Simulation summary

- tetragonal Ag₂Cu₂Se₄Ti [I4̄2m]: MACE-MPA-0 (machine-learned potential) (remark: without LO-TO splitting) maximum zone-center phonon frequency (no LO-TO splitting) 283 cm^-1
- triclinic SSbSe₂Zn [P1̄]: MACE-MPA-0+D3(BJ) (machine-learned potential) bulk elastic modulus 29 GPa